CsCl-type RuAl Σ3 (111)[1$\bar{1}$0] symmetric tilt boundary with Ag replacing Al, solute coverage 1.62 atoms/nm²; r²SCAN (remark: not checked against measurements); minimum E$_{seg}$ with respect to an equivalent bulk RuAl site (negative if bound) -1.33 eV